With r²SCAN, we obtain for a free-standing 1.16 nm diameter [110] nanowire of AuAl2 [Fm-3m] (25 atoms per repeat, as Al16Au9) (remark: not checked against measurements) an excess energy over the bulk crystal (0 K, surplus atoms referred to Au metal) of 0.486 eV/atom and an excess energy per nominal surface area (0 K, surplus atoms referred to Au metal) of 1.25 J/m².
Calculations on an unsupported nanowire of diameter 1.15 nm with its axis along [100], made of Al3 Hf1 [I4/mmm, no. 139] (tI8 D0₂₂ lattice, 24 atoms per period along the axis, as Al18Hf6) with PBEsol on rescaled r²SCAN geometries (remark: not checked against measurements; partly reconstructed from the ideal cut) yield an excess energy over the bulk crystal (0 K) of 0.795 eV/atom and an excess energy per nominal surface area (0 K) of 2.16 J/m².
Calculations on an unsupported nanowire of diameter 0.59 nm with its axis along [100], made of Si2 Zr1 [Cmcm, no. 63] (6-atom Zr2Si4 repeat unit) with r²SCAN (remark: not checked against measurements; magnetic here, unlike the bulk, perhaps spuriously) yield an excess energy over the bulk crystal (0 K) of 1.490 eV/atom and an excess energy per nominal surface area (0 K) of 2.10 J/m².
Calculations on a free-standing 0.74 nm thick (10-11) film of VSi2 [P6222] (16 atomic layers, both faces Si-terminated and cut 0.60 Å above the next Si layer) with RPBE on rescaled r²SCAN geometries (remark: not checked against measurements) yield an excess energy over the bulk crystal (0 K, surplus atoms referred to diamond Si) of 0.406 eV/atom and an excess energy per nominal surface area (0 K, surplus atoms referred to diamond Si) of 1.88 J/m².
With r²SCAN, we obtain for a free-standing 1.16 nm thick (010) film of Cu3Al [Pmmn] (with the a axis shorter than b, 9 atomic layers, both faces Al/Cu-terminated) (remark: not checked against measurements) an excess energy over the bulk crystal (0 K, surplus atoms referred to Al metal) of 0.189 eV/atom and an excess energy per nominal surface area (0 K, surplus atoms referred to Al metal) of 1.46 J/m².
With RPBE on rescaled r²SCAN geometries, we obtain for a freestanding 4.8-nm-thick (110)-oriented thin film of Al2 Cu1 [I4/mcm, no. 140] (45 atomic planes thick, aluminum outermost on each side, initially 1.35 Å from the aluminum plane beneath) (remark: not checked against measurements) an excess energy over the bulk crystal (0 K, surplus atoms referred to Al metal) of 0.038 eV/atom and an excess energy per nominal surface area (0 K, surplus atoms referred to Al metal) of 0.97 J/m².
With RPBE on rescaled r²SCAN geometries, we obtain for a freestanding 1.91-nm-thick (110)-oriented thin film of Al1 Sc1 [Pm-3m, no. 221] (number of atomic layers N = 8) (remark: not checked against measurements) an excess energy over the bulk crystal (0 K) of 0.148 eV/atom and an excess energy per nominal surface area (0 K) of 1.15 J/m².
Calculations on a freestanding 3.15-nm-thick (100)-oriented thin film of Al1 Os1 [Pm-3m, no. 221] (21-layer slab, Al-terminated on both sides) with RPBE on rescaled r²SCAN geometries (remark: not checked against measurements) yield an excess energy over the bulk crystal (0 K, surplus atoms referred to Al metal) of 0.045 eV/atom and an excess energy per nominal surface area (0 K, surplus atoms referred to Al metal) of 0.82 J/m².
Calculations on a freestanding 3.1-nm-thick (0001)-oriented thin film of Al3 Pd2 [P-3m1, no. 164] (30 atomic layers thick, Al surface and Pd subsurface layers on each side, 1.02 Å apart before relaxation) with PBEsol on rescaled r²SCAN geometries (remark: not checked against measurements) yield an excess energy over the bulk crystal (0 K) of 0.102 eV/atom and an excess energy per nominal surface area (0 K) of 1.60 J/m².
With RPBE on rescaled r²SCAN geometries, we obtain for an unsupported nanowire of diameter 2.29 nm with its axis along [110], made of Ag [Fm-3m, no. 225] (69 atoms per unit cell) (remark: not checked against measurements) an excess energy over the bulk crystal (0 K) of 0.121 eV/atom and an excess energy per nominal surface area (0 K) of 0.61 J/m².
With RPBE on rescaled r²SCAN geometries, we obtain for a free-standing 5.05 nm thick (110) film of RhAl [Pm-3m] (24 atomic layers) (remark: not checked against measurements) an excess energy over the bulk crystal (0 K) of 0.053 eV/atom and an excess energy per nominal surface area (0 K) of 1.59 J/m².
With PBEsol on rescaled r²SCAN geometries, we obtain for a free-standing 0.77 nm thick (010) film of RhSi [Pnma] (5 atomic layers) (remark: not checked against measurements) an excess energy over the bulk crystal (0 K) of 0.447 eV/atom and an excess energy per nominal surface area (0 K) of 2.04 J/m².
Calculations on an unsupported nanowire of diameter 1.58 nm with its axis along [100], made of Al3 Ti1 [I4/mmm, no. 139] (tI8 D0₂₂ lattice, 48 atoms per period along the axis, as Al36Ti12) with RPBE on rescaled r²SCAN geometries (remark: not checked against measurements) yield an excess energy over the bulk crystal (0 K) of 0.467 eV/atom and an excess energy per nominal surface area (0 K) of 1.84 J/m².
With PBEsol on rescaled r²SCAN geometries, we obtain for a free-standing 1.43 nm thick (11-20) film of Cu2Al3 [P-3m1] (7 atomic layers) (remark: not checked against measurements) an excess energy over the bulk crystal (0 K) of 0.139 eV/atom and an excess energy per nominal surface area (0 K) of 1.10 J/m².
Calculations on a free-standing 1.12 nm thick (100) film of PdSi [Pnma] (16 atomic layers, both faces Si-terminated and cut 0.97 Å above the next Pd layer) with RPBE on rescaled r²SCAN geometries (remark: not checked against measurements) yield an excess energy over the bulk crystal (0 K) of 0.220 eV/atom and an excess energy per nominal surface area (0 K) of 1.30 J/m².
With RPBE on rescaled r²SCAN geometries, we obtain for a freestanding 0.29-nm-thick (110)-oriented thin film of Si1 Ta2 [I4/mcm, no. 140] (3 atomic layers thick, Ta surface and Si subsurface layers on each side, 0.75 Å apart before relaxation) (remark: not checked against measurements; the relaxation wasn't fully converged) an excess energy over the bulk crystal (0 K, surplus atoms referred to diamond Si) of 1.517 eV/atom and an excess energy per nominal surface area (0 K, surplus atoms referred to diamond Si) of 2.16 J/m².